First-principles data

- IrNiCu₄Ag (No. 8): r²SCAN average distance from Cu to its 12 nearest neighbors 2.597 Å, average distance from Ag to its 12 nearest neighbors 2.695 Å
- Ti₂W₁₀AlCu₃ (No. 42): r²SCAN average distance from Cu to its 12 nearest neighbors 2.756 Å